1. Bi3S4 in R-3m: HSE06+D3(BJ) (remark: doubtful: it includes the strain energy of another functional's geometry) ΔE_f -0.4 eV/atom
2. orthorhombic Mg3V2O8 in Cmce, orthorhombic, Se_O defect (site 1 of 3), 1 of 16 replaced: WC (remark: doubtful: it includes the strain energy of another functional's geometry) ΔE_sub 5.1 eV
3. tetragonal TaRuO4 in I41md, tetragonal: DFT-r2SCAN lattice parameter a 6.762 Å, lattice parameter c 5.886 Å, crystal density 8.540 g/cm3, average nearest-neighbor distance 1.968 Å, minimum atomic pair distance r_min 1.933 Å
4. tetragonal PdNiGe in P4/nmm, tetragonal, In_Ni defect, 1 of 8 replaced: DFT-r2SCAN DOS near E_F (about ±0.4 eV) 0.398 states/eV per atom
5. zinc-blende SiGe in F-43m, cubic, Na_Si defect, 1 of 27 replaced: CAM-B3LYP largest atomic spin magnetic moment 0.113 μ_B
6. ScTe3 in Cmcm, sheet, 1 layer: rVV10 ΔE_f -0.6 eV/atom
7. rhombohedral BaPd2Ga in R-3m, rhombohedral, (10-10) surface, 7.6 Å thick layer: DFT-r2SCAN (remark: doubtful) DOS near E_F (about ±0.2 eV) 0.629 states/eV per atom
8. monoclinic Zr2VS4Te2 in Cm, monoclinic, Li_i^{0} defect, periodic cell with 27 atoms: PBEsol+DMFT maximum dynamically screened moment of a d shell in the paramagnetic state 1.791 μ_B, instantaneous d-shell moment (maximum over sites) 2.332 μ_B
9. rhombohedral Ge3Te4 in R-3m, rhombohedral, Pb_Ge defect (site 1 of 2), 1 of 12 replaced: r2SCAN+rVV10 ΔE_sub -0.2 eV
10. InGaAl2P4 in I-42m, neutral P vacancy, 40-atom cell, from the pure elements: AM05 (remark: doubtful: it includes the strain energy of another functional's geometry) formation energy 3.6 eV
11. monoclinic CoTeBr in C2/m, monoclinic: r2SCAN+rVV10 (remark: doubtful) electron effective mass 0.60 mₑ
12. Ba3Y2MoO9 in P-3m1, neutral O vacancy (6-fold site), 30-atom cell, from the pure elements: DFT-r2SCAN (remark: doubtful) formation energy 5.3 eV
13. triclinic Bi3SbS2Te4 in P1, triclinic, V_Bi^{0} defect (next to 4 S and 2 Te), 30-atom supercell, referenced to the pure elements: r2SCAN+D3(BJ) formation energy 2.2 eV
14. BaMg5Al2 in Immm: HSEsol DOS near E_F (about ±0.4 eV) 0.359 states/eV per atom
15. tetragonal MgCdHg2Te4 in P-42m, tetragonal, Al_Cd defect, 1 of 4 replaced: DFT-r2SCAN (remark: doubtful) ΔE_sub 0.8 eV
16. tetragonal Sr4CaS5 in I4/mmm, tetragonal, (100) surface, 8.4 Å thick layer: BLYP calculated bandgap 2.2 eV
17. orthorhombic Ag2S in P212121, orthorhombic, (100) surface, 8.8 Å thick layer: DFT-r2SCAN average nearest-neighbor distance 2.426 Å, slab thickness d between the centres of the outermost atoms 8.246 Å, minimum atomic pair distance r_min 2.380 Å
18. monoclinic FeC6N6H8O2 in C2/m, monoclinic, S_N defect (next to 2 C), 1 of 12 replaced: vdW-DF2 total spin magnetic moment of the cell 9 μ_B, largest atomic spin magnetic moment 3.736 μ_B
19. BaPd2InAl in P4/nmm: DFT-PBEsol elastic stiffness coefficient c44 19.66 GPa, ν (Hill average) 0.389, polycrystalline longitudinal sound velocity 3.669 km s⁻¹, polycrystalline transverse sound velocity 1.562 km s⁻¹, elastic-constant Debye temperature T_D 187.3 K
20. tetragonal Nb2CrPt9 in P4/mmm, tetragonal, V_Nb^{0} defect, 24-atom supercell, referenced to the pure elements: PET-OMat-S (machine-learned potential) formation energy 2.3 eV
21. tetragonal AuZn2Ga in P4/mmm, tetragonal, (110) surface, 9.8 Å thick layer: DFT-r2SCAN DOS near E_F (about ±0.2 eV) 0.233 states/eV per atom
22. tetragonal CdIn2GeN4 in I-42m, tetragonal: DFT-HSE06 directionally averaged hole effective mass (harmonic mean) 0.301 mₑ
23. monoclinic ZrTiV2Mo4N8 in C2/m, monoclinic: DFT-PBEsol ΔE_f -1.0 eV/atom
24. Sc2Pd2Ag in P4/mbm, (100) surface, 14.7 Å film: DFT-HSE06 (remark: doubtful: it includes the strain energy of another functional's geometry) surface energy σ 1.4 J/m²